Calculated properties

1. YLuCd2P2O2 (P2/m): r2SCAN meta-GGA density 6.684 g/cc, average nearest-neighbor distance 2.347 Å, cell parameter a 6.955 Å, lattice constant b 4.015 Å, lattice parameter c 10.62 Å, angle between the a and c axes of the conventional cell 102.6 °